Simulation summary

At the SG4 level, Ag2Zn3Ga3 intermetallic [No. 155] shows a N(E) within ~0.2 eV of EF of 0.178 states/eV per atom.
According to HSE06+D3, C6H11NO2 [No. 33] (P = 6 GPa) has a theoretical lowest direct bandgap of 6.392 eV.
At the HSE06 level, AgGa2PSe2 [I-4m2] (+1% biaxial strain in the (001) plane, other dimensions held) shows a theoretical bandgap of 1.2 eV.
At the rSCAN level, Mo3CrAl2C2 (molybdenum chromium aluminum carbide) [No. 156] (remark: doubtful: it includes the strain energy of another functional's geometry) shows a formation energy from the elements of -0.2 eV per atom.